DFT results

Within LAK, In2NP in R3m is found to have a density of states N(E) averaged over approximately EF ± 0.2 eV of 0.076 states/eV per atom.

CdSrP in P-6m2 (in the unit cell of SrInP) was studied in PBE, where its density of states N(E) averaged over approximately EF ± 0.2 eV equals 0.723 states/eV per atom and its average Fermi velocity equals 4.237 10⁵ m/s.

Within PBEsol, Li3Cd in Fm-3m (-0.75% uniaxial strain along [111]) (remark: doubtful: the k-mesh, or the interpolation on it, may be too coarse) is found to have a density of states N(E) averaged over approximately EF ± 0.2 eV of 0.443 states/eV per atom and an average Fermi velocity of 7.820 10⁵ m/s.

GaAlSc2P4 in P4/mmm was studied in PBEsol, where its density of states N(E) averaged over approximately EF ± 0.2 eV equals 0.273 states/eV per atom.

Within revPBE, Ti2NbRu3 in P4/mmm is found to have a density of states N(E) averaged over approximately EF ± 0.2 eV of 0.542 states/eV per atom.

SnAlAg6 in Pmm2 was studied in PBE, where its density of states N(E) averaged over approximately EF ± 0.2 eV equals 0.288 states/eV per atom.

Within LDA (VWN), HfTi2CN2 in P3m1 (-4.5% biaxial strain parallel to (11-20)) is found to have a density of states N(E) averaged over approximately EF ± 0.2 eV of 0.317 states/eV per atom.

lanthanum hexaboride in Pm-3m (uniaxially strained by +1.5% along [001]) was studied in PBEsol, where its density of states N(E) averaged over approximately EF ± 0.2 eV equals 0.129 states/eV per atom, its E_strained − E_unstrained equals 3.332 meV/atom and its applied uniaxial stress (σ > 0 for tension) equals 6.982 GPa.

Ag2InTaO5 in P4mm (at 10 GPa) was studied in PBE, where its density of states N(E) averaged over approximately EF ± 0.2 eV equals 0.073 states/eV per atom.

Within revTPSS, TiW in Cmmm is found to have a density of states N(E) averaged over approximately EF ± 0.2 eV of 1.285 states/eV per atom and an average Fermi velocity of 4.324 10⁵ m/s.

WTiO5 in Amm2 was studied in PBEsol, where its density of states N(E) averaged over approximately EF ± 0.2 eV equals 0.108 states/eV per atom.

HfTiSe4 in P-3m1 (on the lattice of HfTiS4) was studied in r²SCAN+rVV10, where its density of states N(E) averaged over approximately EF ± 0.2 eV equals 0.176 states/eV per atom.